In3Al2PSb4 (R3m, No. 160), +3% (0001) biaxial strain by PET-OMat-S (machine-learned potential) => energy difference ΔE with respect to the unstrained lattice 15.61 meV atom⁻¹, mean biaxial stress (tension positive) 2.489 GPa
LaAlTe2 (Pm, No. 6), -3.6% uniaxial deformation along [001] by r2SCAN+SOC => energy difference ΔE with respect to the unstrained lattice 12.13 meV atom⁻¹, σ (uniaxial, tension positive) -3.706 GPa
Y2TeSe (R3m, No. 160), -1.5% uniaxial deformation along [11-20] by PET-OMat-S (machine-learned potential) => energy difference ΔE with respect to the unstrained lattice 1.136 meV atom⁻¹, σ (uniaxial, tension positive) -0.894 GPa
W3MoS3Se5 (P3m1, No. 156), +2% (0001) biaxial strain by PET-OMAD-S+D3(BJ) (machine-learned potential) => energy difference ΔE with respect to the unstrained lattice 11.99 meV atom⁻¹, mean biaxial stress (tension positive) 5.185 GPa
In4GaAsSb4 (Imm2), +2.4% biaxial strain in the (001) plane, other dimensions held by optPBE-vdW => energy difference ΔE with respect to the unstrained lattice 9.755 meV atom⁻¹, mean biaxial stress (tension positive) 1.824 GPa
Cu2GaBTe4 (I-4), -0.5% uniaxial strain along [100] by r²SCAN => energy difference ΔE with respect to the unstrained lattice 0.118 meV atom⁻¹, σ (uniaxial, tension positive) -0.313 GPa
RbCu2VS4 (Ama2), +4.5% shear strain between [100] and [010] by r²SCAN => energy difference ΔE with respect to the unstrained lattice 0.786 meV atom⁻¹, shear stress τ 0.248 GPa
LiNbO3-type ZnTiO3 (R3c), -1.6% uniaxial strain along [1-100] by PET-MAD-S 1.6 (machine-learned potential) => energy difference ΔE with respect to the unstrained lattice 1.845 meV atom⁻¹, σ (uniaxial, tension positive) -3.721 GPa
Zr2S (P6_3/mmc, No. 194), uniaxially strained by +1.5% along [0001], zero transverse strain by PET-OMAD-S (machine-learned potential) => energy difference ΔE with respect to the unstrained lattice 2.939 meV atom⁻¹, σ (uniaxial, tension positive) 3.158 GPa
Ti4TaCo3 (P4/mmm), -0.8% uniaxial strain along [110] by PET-OMat-S (machine-learned potential) => energy difference ΔE with respect to the unstrained lattice 0.373 meV atom⁻¹, σ (uniaxial, tension positive) -1.034 GPa
LaInO3 (P6_3/mmc, No. 194), +2.4% (0001) biaxial strain by PBEsol => energy difference ΔE with respect to the unstrained lattice 9.417 meV atom⁻¹, mean biaxial stress (tension positive) 4.044 GPa
BeCdO2 (I-42d, No. 122), +1% uniaxial deformation along [100] by MACE-MPA-0 (machine-learned potential) => energy difference ΔE with respect to the unstrained lattice 0.432 meV atom⁻¹, σ (uniaxial, tension positive) 1.292 GPa
zinc blende HgSe, -1% (110) biaxial strain by PBEsol+D3 => energy difference ΔE with respect to the unstrained lattice 1.323 meV atom⁻¹, mean biaxial stress (tension positive) -0.680 GPa
CdSnSb2 (I-42d, No. 122), +2.4% (100) biaxial strain by r²SCAN => energy difference ΔE with respect to the unstrained lattice 6.579 meV atom⁻¹, mean biaxial stress (tension positive) 1.235 GPa
NbAuAl2 (P4/mmm, No. 123), -2% (100) biaxial strain by PET-OMat-S (machine-learned potential) => energy difference ΔE with respect to the unstrained lattice 8.704 meV atom⁻¹, mean biaxial stress (tension positive) -4.328 GPa
omega-phase Ti, +2.4% uniaxial deformation along [1-100] by PET-MAD-S 1.6 (machine-learned potential) => energy difference ΔE with respect to the unstrained lattice 4.300 meV atom⁻¹, σ (uniaxial, tension positive) 3.325 GPa